RPBE//rev-vdW-DF2 predicts that the step NH3* + O* → NH2* + OH* on Mo(110) with a preadsorbed O coverage of 8.0 nm⁻² (slab cell with a surface area of 1.12 nm²) has an activation energy relative to the separately adsorbed reactants of 1.17 eV, a reverse activation barrier from the separately adsorbed products of 0.69 eV and a change in apparent activation energy relative to the clean surface, both measured from the gas phase of 0.74 eV.
RPBE//rev-vdW-DF2 predicts that the reaction CH3CHC(O)CHCHCHC* + O* → CH3CHC(O)CCHCHC* + OH* on Ir(111) has an activation energy relative to the separately adsorbed reactants of 1.16 eV.
rev-vdW-DF2 predicts that the reaction Ru(EtCp)(dmpd)* + H* → Ru(EtCp)* + Hdmpd* on Ru(0001) (Hdmpd: 2,4-dimethyl-1,3-pentadiene, dmpd: 2,4-dimethylpentadienyl) (remark: this method missed its lab check; an adsorbed state has a lower form, perhaps behind a barrier; the path may rise further; only an estimate, as no saddle converged) has an activation energy relative to the separately adsorbed reactants of 1.08 eV.
rev-vdW-DF2 predicts that the IrCl(CO)3 + AlH3 → Ir(CO)3 + AlH3Cl reaction with all species adsorbed on Al/Ir-terminated IrAl(110) (remark: this method missed its lab check; a bond is so stretched that an adsorbate may be little more than its pieces; the path may rise further; the barrier may be far too high, as the path may not begin at the reactant's lowest pose; only an estimate, as no saddle converged) has an activation energy relative to the separately adsorbed reactants of 1.07 eV.
r²SCAN+rVV10//rev-vdW-DF2 predicts that the conversion of Ta(NH2)Br3* + H* to Ta(NH2)Br2* + HBr* on the N termination of ε-TaN(10-11) (remark: the same calculation in rev-vdW-DF2 missed its lab check; the surface itself rearranges; only an estimate, as no saddle converged) has an activation energy relative to the separately adsorbed reactants of 6.33 eV.
RPBE//rev-vdW-DF2 gives hfac* + H2O* → Hhfac* + OH* on Cu(111) (Hhfac: hexafluoroacetylacetone (enol), hfac: hexafluoroacetylacetonate) (remark: a lower minimum lies just before the saddle) an activation energy relative to the separately adsorbed reactants of 1.06 eV.
RPBE//rev-vdW-DF2 predicts that TiBr4* + Al* → TiBr3* + AlBr* on Al-terminated Al3Ti(110) (remark: the program warned about an electronic state) has an activation energy relative to the separately adsorbed reactants of 0.47 eV.
rev-vdW-DF2 gives the surface step TiNBr2* + H* → TiNBr* + HBr* on the N/Ti-terminated (100) face of TiN (remark: this method missed its lab check; freeing the products takes more than this barrier; only an estimate, as no saddle converged; a reactant or product has no intact minimum) an activation energy relative to the separately adsorbed reactants of 2.16 eV.
rev-vdW-DF2 gives the reaction Co(iPr-amd)* + H* → Co* + HiPr-amd* on Co/Si-terminated CoSi(100) (HiPr-amd: N,N'-diisopropylacetamidine, iPr-amd: N,N'-diisopropylacetamidinate) (remark: this method missed its lab check; only an estimate, as no saddle converged) an activation energy relative to the separately adsorbed reactants of 1.93 eV.
rev-vdW-DF2 predicts that the reaction Rh(cod)(Cp)* + O* → Rh(cyclo[CCHCHCHCH])(cod)* + OH* on Rh(211) (cod: 1,5-cyclooctadiene) (remark: this method missed its lab check) has an activation energy relative to the separately adsorbed reactants of 1.17 eV.
r²SCAN+rVV10//rev-vdW-DF2 gives CH3* + O* -> CH2* + OH* on W (110) (remark: the same calculation in rev-vdW-DF2 missed its lab check) an activation energy relative to the separately adsorbed reactants of 1.47 eV.
RPBE//rev-vdW-DF2 predicts that the reaction CH3N(CH2)CH2CN(CH3)CH3* + O* → CH3N(CH)CH2CN(CH3)CH3* + OH* on Ni(111) has an activation energy relative to the separately adsorbed reactants of 1.46 eV.
r²SCAN+rVV10//rev-vdW-DF2 gives the reaction Co(CH2CHCH2)* + O* → Co* + CH2CHCH2O* on Co(0001) (remark: the same calculation in rev-vdW-DF2 missed its lab check; the saddle is only one stage's, and another may be higher; DFT didn't follow the whole path) an activation energy relative to the separately adsorbed reactants of 1.64 eV.
optB88-vdW//rev-vdW-DF2 predicts that the reaction Al(CH3CH(CH2)CH3)3Cl* + TiCl3* → Al(CH3CH(CH2)CH3)2Cl* + Ti(CH3CH(CH2)CH3)Cl3* on Al-terminated γ-TiAl(110) (remark: the same calculation in rev-vdW-DF2 missed its lab check) has an activation energy relative to the separately adsorbed reactants of 0.60 eV.
rev-vdW-DF2 gives the Al(C2H5)2 + RhF6 → Al(C2H5)2F + RhF5 reaction with all species adsorbed on Al/Rh-terminated RhAl(110) (remark: this method missed its lab check; only an estimate, as no saddle converged; the top lies below the separated reactants or products) an activation energy relative to the separately adsorbed reactants of -1.09 eV.
r²SCAN+rVV10//rev-vdW-DF2 predicts that the reaction Si3H8* + Br* → SiH3SiH2SiH2* + HBr* on Si-terminated TiSi(210) (axes b < c < a) (remark: the same calculation in rev-vdW-DF2 missed its lab check; an adsorbate has partly split; a lower path, on which other bonds change too, may exist) has an activation energy relative to the separately adsorbed reactants of 1.64 eV.
r²SCAN+rVV10//rev-vdW-DF2 gives the reaction ScBr3* + Al* → ScBr2* + AlBr* on Al/Sc-terminated Al3Sc(111) (remark: the same calculation in rev-vdW-DF2 missed its lab check) an activation energy relative to the separately adsorbed reactants of 0.95 eV.